Computed values

Calculations on niobium metal (Nb) (Im-3m) with r2SCAN + Boltzmann transport with electron-phonon scattering (remark: this method missed its lab check on Hall coefficients for a constant mean free path; the phonons aren't converged) yield a low-field ordinary Hall constant at 295 K (positive if hole-like) of 0.823 ×10⁻¹⁰ m³/C and a lattice-scattering-limited Hall mobility at 295 K of 4.2 cm²/(V s).
With r2SCAN + Boltzmann transport with a constant mean free path, we obtain for LiPt7 (Fm-3m) (crystal structure from r2SCAN) (remark: this method missed its lab check; the mean Hall coefficient's sign depends on the scattering that is assumed; the bands' parts of the mean Hall coefficient nearly cancel, so unequal scattering could change even its sign) a low-field ordinary Hall constant at 295 K (positive if hole-like) of 0.215 ×10⁻¹⁰ m³/C.
With PBEsol + Boltzmann transport with a constant relaxation time, we obtain for KHgAs (P63/mmc) (crystal structure from r2SCAN) (remark: the same calculation in r2SCAN missed its lab check on Hall coefficients for a constant mean free path; without dispersion, so weakly bound layers or chains may lie too far apart; its Fermi surface is small, so slight doping could change this greatly; it has a gap, or nearly one, in some functional, so may be no metal; the mean Hall coefficient's sign depends on the scattering that is assumed; may not be converged; so anisotropic that a polycrystal's value can lie far from the mean) an ordinary Hall coefficient R_0 at 295 K in a weak field parallel to a (negative for electron-like carriers) of -233 ×10⁻¹⁰ m³/C, an ordinary Hall coefficient R_0 in the low-field limit (T = 295 K, H ∥ c, negative for electrons) of -829 ×10⁻¹⁰ m³/C and an ordinary ⟨R_H⟩ (295 K, B → 0, orientation average) of -432 ×10⁻¹⁰ m³/C.
With HSE06 + Boltzmann transport with a constant relaxation time, we obtain for SrCdGe (Pnma) (after r2SCAN structural relaxation, unit cell with b < a < c) (remark: the same calculation in r2SCAN missed its lab check on Hall coefficients for a constant mean free path; its Fermi surface is small, so slight doping could change this greatly; the mean Hall coefficient's sign depends on the scattering that is assumed) an ordinary Hall coefficient R_0 at 295 K in a weak field parallel to a (negative for electron-like carriers) of -48.3 ×10⁻¹⁰ m³/C, an ordinary low-field Hall coefficient R_H for B ∥ b at 295 K (negative for electrons) of 62.8 ×10⁻¹⁰ m³/C, an ordinary Hall coefficient R_0 in the low-field limit (T = 295 K, H ∥ c, negative for electrons) of 79.7 ×10⁻¹⁰ m³/C and an ordinary ⟨R_H⟩ (295 K, B → 0, orientation average) of 31.4 ×10⁻¹⁰ m³/C.
With r2SCAN + Boltzmann transport with a constant relaxation time, we obtain for TaNi2Te2 (Pnma) (after r2SCAN structural relaxation, unit cell with b < a < c) (remark: this method missed its lab check on Hall coefficients for a constant mean free path; without dispersion, so weakly bound layers or chains may lie too far apart; the mean Hall coefficient's sign depends on the scattering that is assumed; so anisotropic that a polycrystal's value can lie far from the mean; numerically unsure, as it hardly conducts in one direction) an ordinary Hall coefficient R_0 at 295 K in a weak field parallel to a (negative for electron-like carriers) of 1.91 ×10⁻¹⁰ m³/C, an ordinary low-field Hall coefficient R_H for B ∥ b at 295 K (negative for electrons) of -4.78 ×10⁻¹⁰ m³/C, an ordinary Hall coefficient R_0 in the low-field limit (T = 295 K, H ∥ c, negative for electrons) of 6.95 ×10⁻¹⁰ m³/C and an ordinary ⟨R_H⟩ (295 K, B → 0, orientation average) of 1.36 ×10⁻¹⁰ m³/C.
With HSE06 + Boltzmann transport with a constant relaxation time, we obtain for cubic dititanium carbide (crystal structure from r2SCAN) (remark: the same calculation in r2SCAN missed its lab check on Hall coefficients for a constant mean free path) a low-field ordinary Hall constant at 295 K (positive if hole-like) of 0.530 ×10⁻¹⁰ m³/C.
Calculations on TaBe3 (R-3m) (crystal structure from r2SCAN) with PBEsol + Boltzmann transport with a constant relaxation time (remark: the same calculation in r2SCAN missed its lab check on Hall coefficients for a constant mean free path; the mean Hall coefficient's sign depends on the scattering that is assumed) yield an ordinary Hall coefficient R_0 at 295 K in a weak field parallel to a (negative for electron-like carriers) of 2.93 ×10⁻¹⁰ m³/C, an ordinary Hall coefficient R_0 in the low-field limit (T = 295 K, H ∥ c, negative for electrons) of -2.07 ×10⁻¹⁰ m³/C and an ordinary ⟨R_H⟩ (295 K, B → 0, orientation average) of 1.26 ×10⁻¹⁰ m³/C.
Calculations on zirconium digermanide (ZrGe2) (Cmcm) (structure optimized with r2SCAN, axes chosen so that b > a > c) with r2SCAN with spin–orbit coupling + Boltzmann transport with a constant relaxation time (remark: the same calculation in r2SCAN missed its lab check on Hall coefficients for a constant mean free path; so anisotropic that a polycrystal's value can lie far from the mean) yield an ordinary Hall coefficient R_0 at 295 K in a weak field parallel to a (negative for electron-like carriers) of -28.7 ×10⁻¹⁰ m³/C, an ordinary low-field Hall coefficient R_H for B ∥ b at 295 K (negative for electrons) of -2.83 ×10⁻¹⁰ m³/C, an ordinary Hall coefficient R_0 in the low-field limit (T = 295 K, H ∥ c, negative for electrons) of -32.0 ×10⁻¹⁰ m³/C and an ordinary ⟨R_H⟩ (295 K, B → 0, orientation average) of -21.2 ×10⁻¹⁰ m³/C.
With r2SCAN with spin–orbit coupling + Boltzmann transport with a constant relaxation time, we obtain for Zr5Sb4 (P63/mcm) (crystal structure from r2SCAN) (remark: the same calculation in r2SCAN missed its lab check on Hall coefficients for a constant mean free path; the mean Hall coefficient's sign depends on the scattering that is assumed; so anisotropic that a polycrystal's value can lie far from the mean) an ordinary Hall coefficient R_0 at 295 K in a weak field parallel to a (negative for electron-like carriers) of -10.0 ×10⁻¹⁰ m³/C, an ordinary Hall coefficient R_0 in the low-field limit (T = 295 K, H ∥ c, negative for electrons) of 7.46 ×10⁻¹⁰ m³/C and an ordinary ⟨R_H⟩ (295 K, B → 0, orientation average) of -4.18 ×10⁻¹⁰ m³/C.
With r2SCAN with spin–orbit coupling + Boltzmann transport with a constant relaxation time, we obtain for sodium thallide (NaTl) (Cmcm) (r2SCAN-optimized geometry, lattice parameters a > b > c) (remark: the same calculation in r2SCAN missed its lab check on Hall coefficients for a constant mean free path; a component's sign depends on the scattering that is assumed; so anisotropic that a polycrystal's value can lie far from the mean) an ordinary Hall coefficient R_0 at 295 K in a weak field parallel to a (negative for electron-like carriers) of -0.825 ×10⁻¹⁰ m³/C, an ordinary low-field Hall coefficient R_H for B ∥ b at 295 K (negative for electrons) of -9.04 ×10⁻¹⁰ m³/C, an ordinary Hall coefficient R_0 in the low-field limit (T = 295 K, H ∥ c, negative for electrons) of -2.88 ×10⁻¹⁰ m³/C and an ordinary ⟨R_H⟩ (295 K, B → 0, orientation average) of -4.25 ×10⁻¹⁰ m³/C.
Calculations on LaAuGe (P63mc) (crystal structure from r2SCAN) with r2SCAN + Boltzmann transport with a constant relaxation time (remark: this method missed its lab check on Hall coefficients for a constant mean free path; the mean Hall coefficient's sign depends on the scattering that is assumed; so anisotropic that a polycrystal's value can lie far from the mean) yield an ordinary Hall coefficient R_0 at 295 K in a weak field parallel to a (negative for electron-like carriers) of 71.7 ×10⁻¹⁰ m³/C, an ordinary Hall coefficient R_0 in the low-field limit (T = 295 K, H ∥ c, negative for electrons) of 98.7 ×10⁻¹⁰ m³/C and an ordinary ⟨R_H⟩ (295 K, B → 0, orientation average) of 80.7 ×10⁻¹⁰ m³/C.
Calculations on WAl12 (Im-3) (crystal structure from r2SCAN) with r2SCAN + Boltzmann transport with a constant relaxation time (remark: this method missed its lab check on Hall coefficients for a constant mean free path) yield a low-field ordinary Hall constant at 295 K (positive if hole-like) of -4.79 ×10⁻¹⁰ m³/C.
With HSE06 + Boltzmann transport with a constant mean free path, we obtain for SrAl2Ge2 (P-3m1) (crystal structure from r2SCAN) (remark: the same calculation in r2SCAN missed its lab check; its Fermi surface is small, so slight doping could change this greatly; it has a gap, or nearly one, in some functional, so may be no metal; it may really have a gap in this method; the mean Hall coefficient's sign depends on the scattering that is assumed; so anisotropic that a polycrystal's value can lie far from the mean) an ordinary Hall coefficient R_0 at 295 K in a weak field parallel to a (negative for electron-like carriers) of -79.7 ×10⁻¹⁰ m³/C, an ordinary Hall coefficient R_0 in the low-field limit (T = 295 K, H ∥ c, negative for electrons) of -51.8 ×10⁻¹⁰ m³/C and an ordinary ⟨R_H⟩ (295 K, B → 0, orientation average) of -70.4 ×10⁻¹⁰ m³/C.
Calculations on Y3Pd2Si3 (Cmcm) (relaxed using the r2SCAN functional, a the shortest axis and c the longest) with r2SCAN with spin–orbit coupling + Boltzmann transport with a constant relaxation time (remark: the same calculation in r2SCAN missed its lab check on Hall coefficients for a constant mean free path; so anisotropic that a polycrystal's value can lie far from the mean) yield an ordinary Hall coefficient R_0 at 295 K in a weak field parallel to a (negative for electron-like carriers) of -8.51 ×10⁻¹⁰ m³/C, an ordinary low-field Hall coefficient R_H for B ∥ b at 295 K (negative for electrons) of 7.50 ×10⁻¹⁰ m³/C, an ordinary Hall coefficient R_0 in the low-field limit (T = 295 K, H ∥ c, negative for electrons) of 10.2 ×10⁻¹⁰ m³/C and an ordinary ⟨R_H⟩ (295 K, B → 0, orientation average) of 3.05 ×10⁻¹⁰ m³/C.
With PBEsol + Boltzmann transport with a constant relaxation time, we obtain for HfOs2 Laves phase (crystal structure from r2SCAN) (remark: the same calculation in r2SCAN missed its lab check on Hall coefficients for a constant mean free path) an ordinary Hall coefficient R_0 at 295 K in a weak field parallel to a (negative for electron-like carriers) of 2.25 ×10⁻¹⁰ m³/C, an ordinary Hall coefficient R_0 in the low-field limit (T = 295 K, H ∥ c, negative for electrons) of -8.35 ×10⁻¹⁰ m³/C and an ordinary ⟨R_H⟩ (295 K, B → 0, orientation average) of -1.28 ×10⁻¹⁰ m³/C.
Calculations on SrPd4B (Pnma) (after r2SCAN structural relaxation, unit cell with b < a < c) with r2SCAN + Boltzmann transport with a constant relaxation time (remark: this method missed its lab check on Hall coefficients for a constant mean free path; the mean Hall coefficient's sign depends on the scattering that is assumed; so anisotropic that a polycrystal's value can lie far from the mean) yield an ordinary Hall coefficient R_0 at 295 K in a weak field parallel to a (negative for electron-like carriers) of 4.28 ×10⁻¹⁰ m³/C, an ordinary low-field Hall coefficient R_H for B ∥ b at 295 K (negative for electrons) of -4.77 ×10⁻¹⁰ m³/C, an ordinary Hall coefficient R_0 in the low-field limit (T = 295 K, H ∥ c, negative for electrons) of -10.1 ×10⁻¹⁰ m³/C and an ordinary ⟨R_H⟩ (295 K, B → 0, orientation average) of -3.53 ×10⁻¹⁰ m³/C.